(103)-oriented B2Ni2Ta surface [I4/mmm, tetragonal] / r2SCAN / work function: 4.65 eV
(051)-oriented Pt2Ta surface [Immm, orthorhombic] / r2SCAN / work function: 5.01 eV
(10-11)-oriented OSSc2 surface [P63/mmc, hexagonal] / r2SCAN+rVV10 / work function: 3.46 eV
(112)-oriented D022 Pd3Ta surface / r2SCAN / work function: 4.89 eV
(114)-oriented Mg2Si2Sr surface [I4/mmm, tetragonal] / r2SCAN / work function: 3.45 eV
Sm5Ir3 [P4/ncc], (221) surface / r2SCAN / work function: 2.81 eV
(101)-oriented marcasite-type ruthenium diarsenide surface / r2SCAN / work function: 4.85 eV
(11-24)-oriented titanium carbide surface [P63/mmc, hexagonal] / r2SCAN / work function: 2.58 eV; vs measured: TiC (Fm-3m): work function 3.5 eV
Hf2B2C [P63/mmc], (10-12) surface / r2SCAN / work function: 3.58 eV
(112)-oriented Ge2Mg2NiZn surface [P-4m2, tetragonal], no spin / PBEsol / work function: 4.20 eV
ScIr2In [Fm-3m], (100) surface / r2SCAN / work function: 3.97 eV
(101)-oriented NZr2 surface [P42/mnm, tetragonal] / r2SCAN / work function: 3.04 eV